DFT results

At the r2SCAN level, CaAu4Zn (Cmcm) shows a Ca-3d N(EF) per eV per Ca atom of 0.35, an Au-5d N(EF) per eV per Au atom of 0.081 and a Zn-3d N(EF) per eV per Zn atom of 0.007.
According to r2SCAN, RuRh8 (I4/mmm) has a Ru-4d N(EF) per eV per Ru atom of 1.15 and a Rh-4d N(EF) per eV per Rh atom of 0.95.
At the r2SCAN level, discandium carbide (Sc2C) (P-3m1) shows a Sc-3d N(EF) per eV per Sc atom of 0.54 and a C-2p N(EF) per eV per C atom of 0.048.
At the r2SCAN level, Ca2Pd3CuSi4 (P-4m2) shows a Ca-3d N(EF) per eV per Ca atom of 0.39, a Pd-4d N(EF) per eV per Pd atom of 0.22, a Cu-3d N(EF) per eV per Cu atom of 0.16 and a Si-3p N(EF) per eV per Si atom of 0.50.
According to r2SCAN, Ti3Pd4As4 (Pm) has a Ti-3d N(EF) per eV per Ti atom of 0.45, a Pd-4d N(EF) per eV per Pd atom of 0.087, an As-4s N(EF) per eV per As atom of 0.004 and an As-4p N(EF) per eV per As atom of 0.076.
At the r2SCAN level, Sc2Pd3Cu3 (Pmmm) shows a Sc-3d N(EF) per eV per Sc atom of 0.62, a Pd-4d N(EF) per eV per Pd atom of 0.19 and a Cu-3d N(EF) per eV per Cu atom of 0.17.
According to r²SCAN+U, CaCu3V4O12 (R-3) has a Ca-3d N(EF) per eV per Ca atom of 0.005, a Cu-3d N(EF) per eV per Cu atom of 0.028, a V-3d N(EF) per eV per V atom of 0.18 and an O-2p N(EF) per eV per O atom of 0.024.
At the r2SCAN level, Ca2MgPd4As3 (P-4m2) shows a Ca-3d N(EF) per eV per Ca atom of 0.31, a Pd-4d N(EF) per eV per Pd atom of 0.40, an As-4s N(EF) per eV per As atom of 0.038 and an As-4p N(EF) per eV per As atom of 0.55.
According to r2SCAN, Pt5AuSi (P4/mmm) has a Pt-5d N(EF) per eV per Pt atom of 0.67, an Au-5d N(EF) per eV per Au atom of 0.34 and a Si-3p N(EF) per eV per Si atom of 0.25.
According to r2SCAN, Au6Zn2In (C2/m) has an Au-5d N(EF) per eV per Au atom of 0.071, a Zn-3d N(EF) per eV per Zn atom of 0.007, an In-5s N(EF) per eV per In atom of 0.12 and an In-5p N(EF) per eV per In atom of 0.45.
At the r2SCAN level, BaNi5Sn2 (Immm) shows a Ba-5d N(EF) per eV per Ba atom of 0.53, a Ni-3d N(EF) per eV per Ni atom of 0.99, a Sn-5s N(EF) per eV per Sn atom of 0.057 and a Sn-5p N(EF) per eV per Sn atom of 0.60.
According to r²SCAN+U, Mn3O5F (C2/m) has a Mn-3d N(EF) per eV per Mn atom of 0.25, an O-2p N(EF) per eV per O atom of 0.071 and a F-2p N(EF) per eV per F atom of 0.061.